## Hf2Ru3In (space group P4/mmm)
r2SCAN results
shortest Hf–Ru bond length: 2.75 Å
shortest Ru–In bond length: 2.81 Å

## Li4MnI6F (space group #216)
r2SCAN+U+rVV10 results
shortest Li–F bond length: 1.91 Å
shortest Li–I bond length: 2.78 Å
shortest Mn–I bond length: 2.82 Å

## Ra2La2Cu2Ti2O11 (space group P4/mmm)
r2SCAN results
shortest Ti–O bond length: 1.84 Å
shortest Cu–O bond length: 1.98 Å
shortest La–O bond length: 2.52 Å
shortest Ra–O bond length: 2.82 Å

## Al2SnO4F2 (space group #62)
r2SCAN results
shortest Al–O bond length: 1.85 Å
shortest Al–F bond length: 1.87 Å
shortest Sn–O bond length: 1.92 Å

## HfTiAs2 (space group P63mc)
r2SCAN results
shortest Ti–As bond length: 2.54 Å
shortest Hf–As bond length: 2.65 Å

## La2Ir4Ga3Al (space group P-4m2)
r2SCAN results
shortest Ir–Ga bond length: 2.49 Å
shortest Ir–Al bond length: 2.53 Å
shortest La–Ga bond length: 3.25 Å

## TaW4Mo4 (space group I4/mmm)
r2SCAN results
Mo–Mo nearest-neighbor distance: 2.70 Å
W–W nearest-neighbor distance: 2.74 Å
shortest Ta–Mo bond length: 2.77 Å

## TmBO3 (space group C2/c)
r2SCAN results
shortest B–O bond length: 1.44 Å
shortest Tm–O bond length: 2.19 Å